First-principles data

* chalcopyrite AgAlS2 (space group I-42d): GAM shear modulus (Hill average) 22.71 GPa, Young's modulus (Hill average) 59.88 GPa, elastic constant C11 77.64 GPa, elastic constant C12 41.89 GPa, elastic constant C13 46.23 GPa, elastic constant C33 70.18 GPa
* Ag$_{2}$CuAu$_{2}$Ni$_{4}$ (space group C2/m): EAM (force field) shear modulus (Hill average) 29.17 GPa, Young's modulus (Hill average) 81.11 GPa, highest zone-centre vibration of the computed cell 216.6 cm⁻¹, energy of mixing from Ni4Au2Ag3 and Ni4Au2Cu3 in the C2/m structure -5.287 meV/atom, Poisson's ratio (Hill average) 0.390, longitudinal speed of sound in a polycrystal 3.681 km/s
* BaHCl2 (space group P2/m): PET-MAD-S 1.6 (machine-learned potential) shear modulus (Hill average) 13.01 GPa, Young's modulus (Hill average) 34.56 GPa, highest zone-centre vibration of the computed cell 4429 cm⁻¹, Poisson's ratio (Hill average) 0.328, longitudinal speed of sound in a polycrystal 3.821 km/s, transverse speed of sound in a polycrystal 1.934 km/s
* InCs$_{2}$Cl$_{5}$ (space group I4mm): HSE shear modulus (Hill average) 3.46 GPa, Young's modulus (Hill average) 9.16 GPa, elastic constant C11 13.23 GPa, elastic constant C12 5.75 GPa, elastic constant C13 6.76 GPa, elastic constant C33 12.88 GPa
* Sc4Ta2B3C (space group P1): PET-OMat-S (machine-learned potential) shear modulus (Hill average) 67.33 GPa, Young's modulus (Hill average) 165.9 GPa, energy of mixing from Sc2TaC2 and Sc2TaB2 in the C2/c structure 0.073 meV/atom, Poisson's ratio (Hill average) 0.232, longitudinal speed of sound in a polycrystal 5.626 km/s, transverse speed of sound in a polycrystal 3.322 km/s
* Sn$_{6}$SiGe$_{7}$ (space group R3m): GFN1-xTB (tight binding) shear modulus (Hill average) 17.45 GPa, Young's modulus (Hill average) 47.51 GPa, elastic constant C11 74.73 GPa, elastic constant C12 39.98 GPa, elastic constant C13 48.99 GPa, elastic constant C33 96.90 GPa
* ordered Hf$_{0.5}$Zr$_{0.25}$Ti$_{0.25}$Ir$_{2}$Zn (space group Imm2): MACE-MPA-0 (machine-learned potential) shear modulus (Hill average) 38.87 GPa, Young's modulus (Hill average) 108.5 GPa, highest zone-centre vibration of the computed cell 254.9 cm⁻¹, energy of mixing from HfTiIr4Zn2 and HfZrIr4Zn2 in the I-4m2 structure 6.658 meV/atom, Poisson's ratio (Hill average) 0.395, longitudinal speed of sound in a polycrystal 3.801 km/s
* PbCdRbCs (space group Ama2): PET-OMat-S (machine-learned potential) shear modulus (Hill average) 4.38 GPa, Young's modulus (Hill average) 11.29 GPa, highest zone-centre vibration of the computed cell 145.8 cm⁻¹, energy of mixing from Cs2CdPb and Rb2CdPb in the Cmcm structure 2.377 meV/atom, Poisson's ratio (Hill average) 0.290, longitudinal speed of sound in a polycrystal 1.781 km/s
* GaGeSe (space group C2/m): PET-OMat-S+D3(BJ) (machine-learned potential) shear modulus (Hill average) 21.60 GPa, Young's modulus (Hill average) 54.34 GPa, Poisson's ratio (Hill average) 0.258
* AlInSe$_{3}$ (space group Cc): PET-OMat-S (machine-learned potential) shear modulus (Hill average) 13.79 GPa, Young's modulus (Hill average) 34.24 GPa, highest zone-centre vibration of the computed cell 382.3 cm⁻¹, Poisson's ratio (Hill average) 0.241, longitudinal speed of sound in a polycrystal 3.028 km/s, transverse speed of sound in a polycrystal 1.768 km/s
* ordered PdPtNi$_{2}$Si$_{0.5}$Ge$_{1.5}$ (space group Pm): MACE-MPA-0 (machine-learned potential) shear modulus (Hill average) 31.88 GPa, Young's modulus (Hill average) 89.78 GPa, highest zone-centre vibration of the computed cell 392.8 cm⁻¹, energy of mixing from PdPtNi2Ge2 and PdPtNi2Si2 in the P21/m structure -1.481 meV/atom, Poisson's ratio (Hill average) 0.408, longitudinal speed of sound in a polycrystal 4.321 km/s
* Co$_{2}$FeHf$_{6}$N$_{6}$ (space group Fmmm): PET-OMat-S (machine-learned potential) shear modulus (Hill average) 136.3 GPa, Young's modulus (Hill average) 343.6 GPa, highest zone-centre vibration of the computed cell 618.2 cm⁻¹, energy of mixing from Hf2CoN2 and Hf2FeN2 in the I4/mmm structure 2.298 meV/atom, Poisson's ratio (Hill average) 0.261, longitudinal speed of sound in a polycrystal 5.792 km/s
* In$_{4}$Ag$_{2}$AsPTe$_{4}$ (space group C222): PET-OMAD-S (machine-learned potential) shear modulus (Hill average) 18.37 GPa, Young's modulus (Hill average) 48.76 GPa, highest zone-centre vibration of the computed cell 289.6 cm⁻¹, energy of mixing from AgIn2AsTe2 and AgIn2PTe2 in the I-4m2 structure -0.125 meV/atom, Poisson's ratio (Hill average) 0.327, longitudinal speed of sound in a polycrystal 3.512 km/s
* Ga$_{4}$Co$_{4}$RhIr$_{3}$Hf$_{4}$ (space group P$\bar{4}$3m): PET-OMat-S (machine-learned potential) shear modulus (Hill average) 51.25 GPa, Young's modulus (Hill average) 140.7 GPa, highest zone-centre vibration of the computed cell 205.6 cm⁻¹, energy of mixing from HfRhCoGa and HfIrCoGa in the F-43m structure -0.618 meV/atom, Poisson's ratio (Hill average) 0.372, longitudinal speed of sound in a polycrystal 4.364 km/s
* Au$_{2}$Ca$_{2}$Ba (space group I4/mmm): SevenNet-0 (machine-learned potential) shear modulus (Hill average) 11.54 GPa, Young's modulus (Hill average) 30.71 GPa, elastic constant C11 51.69 GPa, elastic constant C12 22.48 GPa, elastic constant C13 20.41 GPa, elastic constant C33 43.94 GPa
* AlGa$_{5}$P$_{5}$Sb (space group Pmm2): GGA-PBEsol shear modulus (Hill average) 46.27 GPa, Young's modulus (Hill average) 115.9 GPa, Poisson's ratio (Hill average) 0.252, Vickers hardness (empirical estimate) 6.987 GPa
* Zr$_{2}$MgN$_{3}$ (space group Pnma): PET-MAD-S 1.6 (machine-learned potential) shear modulus (Hill average) 157.1 GPa, Young's modulus (Hill average) 379.8 GPa, Poisson's ratio (Hill average) 0.209, longitudinal speed of sound in a polycrystal 8.473 km/s, transverse speed of sound in a polycrystal 5.141 km/s, elastic Debye temperature 747.5 K
* Cu$_{4}$Pt$_{5}$Mo (space group P4/mmm): PET-OMAD-S (machine-learned potential) shear modulus (Hill average) 77.51 GPa, Young's modulus (Hill average) 207.2 GPa, elastic constant C11 340.8 GPa, elastic constant C12 131.5 GPa, elastic constant C13 180.7 GPa, elastic constant C33 243.2 GPa
* Ti4C2SSe (space group P-6m2): PET-OMat-S (machine-learned potential) shear modulus (Hill average) 121.4 GPa, Young's modulus (Hill average) 293.7 GPa, elastic constant C11 311.8 GPa, elastic constant C12 83.38 GPa, elastic constant C13 101.8 GPa, elastic constant C33 322.1 GPa
* La2Y2SnGeO (space group Cmcm): SevenNet-0 (machine-learned potential) shear modulus (Hill average) 17.56 GPa, Young's modulus (Hill average) 48.45 GPa, highest zone-centre vibration of the computed cell 289.6 cm⁻¹, energy of mixing from La2Y2Sn2O and La2Y2Ge2O in the I4/mmm structure -1.708 meV/atom, Poisson's ratio (Hill average) 0.380, longitudinal speed of sound in a polycrystal 3.870 km/s
* Ni$_{9}$GeSb$_{2}$ (space group P4/mmm): PET-OMat-S (machine-learned potential) shear modulus (Hill average) 71.29 GPa, Young's modulus (Hill average) 188.3 GPa, elastic constant C11 251.9 GPa, elastic constant C12 134.9 GPa, elastic constant C13 137.1 GPa, elastic constant C33 249.7 GPa
* Ta3TiV6Cu2 (space group R3m): PET-OMAD-S (machine-learned potential) shear modulus (Hill average) 64.63 GPa, Young's modulus (Hill average) 172.3 GPa, highest zone-centre vibration of the computed cell 357.3 cm⁻¹, energy of mixing from Ti2V3Cu and Ta2V3Cu in the R-3m structure 1.681 meV/atom, Poisson's ratio (Hill average) 0.333, longitudinal speed of sound in a polycrystal 5.071 km/s
* Hg$_{3}$STe$_{2}$ (space group C2): MACE-MPA-0 (machine-learned potential) shear modulus (Hill average) 8.52 GPa, Young's modulus (Hill average) 21.65 GPa, Poisson's ratio (Hill average) 0.270
* Zr$_{3}$S (space group I$\bar{4}$): PET-OMat-S (machine-learned potential) shear modulus (Hill average) 53.40 GPa, Young's modulus (Hill average) 138.7 GPa, elastic constant C11 183.1 GPa, elastic constant C12 83.49 GPa, elastic constant C13 76.38 GPa, elastic constant C33 191.8 GPa
* BiRh$_{2}$PS$_{2}$ (space group P2$_{1}$): MACE-MPA-0+D3(BJ) (machine-learned potential) shear modulus (Hill average) 64.56 GPa, Young's modulus (Hill average) 169.1 GPa, highest zone-centre vibration of the computed cell 342.1 cm⁻¹, energy of mixing from RhBiS and RhPS in the P213 structure 85.76 meV/atom, Poisson's ratio (Hill average) 0.310, longitudinal speed of sound in a polycrystal 5.366 km/s
* SnAu$_{3}$In (space group Pmmn): PET-OMat-S (machine-learned potential) shear modulus (Hill average) 11.93 GPa, Young's modulus (Hill average) 33.84 GPa, Poisson's ratio (Hill average) 0.418, longitudinal speed of sound in a polycrystal 2.605 km/s, transverse speed of sound in a polycrystal 0.979 km/s, elastic Debye temperature 118.0 K
* Cu$_{2}$Co$_{4}$Nb$_{3}$Ti (space group Amm2): PET-OMat-S (machine-learned potential) shear modulus (Hill average) 54.27 GPa, Young's modulus (Hill average) 147.6 GPa, highest zone-centre vibration of the computed cell 293.7 cm⁻¹, Poisson's ratio (Hill average) 0.360, longitudinal speed of sound in a polycrystal 5.505 km/s, transverse speed of sound in a polycrystal 2.578 km/s
* ordered WS$_{1.5}$Te$_{0.5}$ (space group P2/m): MACE-MPA-0+D3(BJ) (machine-learned potential) shear modulus (Hill average) 32.55 GPa, Young's modulus (Hill average) 84.38 GPa, highest zone-centre vibration of the computed cell 421.1 cm⁻¹, Poisson's ratio (Hill average) 0.296
* MnAl3 (space group Fmmm): HSE (remark: doubtful) shear modulus (Hill average) 53.80 GPa, Young's modulus (Hill average) 129.9 GPa, Poisson's ratio (Hill average) 0.207, longitudinal speed of sound in a polycrystal 6.394 km/s, transverse speed of sound in a polycrystal 3.887 km/s, elastic Debye temperature 509.1 K
* SnIn$_{2}$CdAs$_{3}$P (space group Cm): PET-OMat-S (machine-learned potential) shear modulus (Hill average) 25.23 GPa, Young's modulus (Hill average) 64.73 GPa, highest zone-centre vibration of the computed cell 299.1 cm⁻¹, energy of mixing from CdIn2SnAs4 and CdIn2SnP4 in the I-42m structure 2.732 meV/atom, Poisson's ratio (Hill average) 0.283, longitudinal speed of sound in a polycrystal 4.015 km/s
* Mo$_{4}$Ta$_{5}$Hf (space group P4/mmm): SevenNet-l3i5 (machine-learned potential) shear modulus (Hill average) 38.65 GPa, Young's modulus (Hill average) 108.6 GPa, elastic constant C11 261.2 GPa, elastic constant C12 181.6 GPa, elastic constant C13 164.9 GPa, elastic constant C33 204.9 GPa
* Sn8Bi2As3P (space group Pm): MACE-MPA-0 (machine-learned potential) shear modulus (Hill average) 15.86 GPa, Young's modulus (Hill average) 42.32 GPa, highest zone-centre vibration of the computed cell 192.3 cm⁻¹, energy of mixing from Sn4BiP2 and Sn4BiAs2 in the R-3m structure 2.108 meV/atom, Poisson's ratio (Hill average) 0.335, longitudinal speed of sound in a polycrystal 3.004 km/s